Hg2AsP2Cl (space group C2/c) by r2SCAN -> mean Bader basin volume V$_{Bader}$ of Hg 24.2 Å3, mean Bader basin volume V$_{Bader}$ of As 21.3 Å3, mean Bader basin volume V$_{Bader}$ of P 21.1 Å3, mean Bader basin volume V$_{Bader}$ of Cl 28.9 Å3
triclinic C$_{15}$H$_{13}$Cl$_2$NOS (space group P$\bar{1}$) by r2SCAN+rVV10 -> mean Bader basin volume V$_{Bader}$ of C 9.9 Å3, mean Bader basin volume V$_{Bader}$ of H 6.3 Å3, mean Bader basin volume V$_{Bader}$ of O 17.6 Å3, mean Bader basin volume V$_{Bader}$ of N 11.0 Å3, mean Bader basin volume V$_{Bader}$ of S 23.8 Å3, mean Bader basin volume V$_{Bader}$ of Cl 29.3 Å3